Calculated properties

When AlCrAsO<sub>6</sub> in P-31c is calculated with r²SCAN+U, the average QTAIM charge of Al is 2.59 e, the average QTAIM charge of Cr is 2.07 e, the average QTAIM charge of As is 2.90 e and the average QTAIM charge of O is -1.26 e.
When Pt<sub>7</sub>InGe<sub>2</sub>Bi<sub>2</sub> in I4/mmm is calculated with r2SCAN meta-GGA, the average QTAIM charge of Pt is -0.57 e, the average QTAIM charge of In is 1.14 e, the average QTAIM charge of Ge is 0.71 e and the average QTAIM charge of Bi is 0.71 e.
We ran r2SCAN meta-GGA on SrAuCd in Pnma and found that its C<sub>abs</sub>/V of a small sphere in water (400–700 nm) is 25 μm²/μm³ and its C<sub>abs</sub>/V of a small sphere in water (700–1350 nm) is 6.5 μm²/μm³.
We ran r2SCAN meta-GGA on Pd2Cu5Al in Pbam and found that its average interband dielectric loss factor ε″ over the 800–2500 nm band is 56.
When Sr<sub>6</sub>Cr<sub>2</sub>RuO<sub>12</sub> in P-1 is calculated with r2SCAN meta-GGA, the Weiss temperature is -388 K.
We ran r2SCAN meta-GGA on MnTi4S8 in C2/m and found that its B<sub>0</sub> is 55 GPa.
We ran r2SCAN meta-GGA on SrGdO(BO3) in Pnma and found that its electron effective mass for density of states calculations is 0.59 m0, its CB effective density of states at room temperature is 1.1e+19 cm⁻³, its energy separation to the next conduction band of the same spin is 0.27 eV, its effective mass of holes is 3.9 m0, its valence-band density-of-states effective mass is 4.6 m0 and its effective density of states in the valence band at room temperature is 2.4e+20 cm⁻³.
We ran r²SCAN+rVV10 on UBi in R-3m and found that its C<sub>abs</sub>/V of a small sphere in water (400–700 nm) is 12 μm²/μm³ and its C<sub>abs</sub>/V of a small sphere in water (700–1350 nm) is 5.9 μm²/μm³.